V3Rh2 (I4/mmm) by r2SCAN meta-GGA → E_form -0.3 eV atom⁻¹
BaAg₂Mn(AsO₄)₂ (P3̄) by r2SCAN+rVV10 → E_form -1.6 eV atom⁻¹
CuIn₃P₂Te₂ (P4̄m2) by r2SCAN+rVV10 → E_form -0.3 eV atom⁻¹
ZrTi₄N₂ (R3̄m) by r2SCAN meta-GGA → E_form -1.2 eV atom⁻¹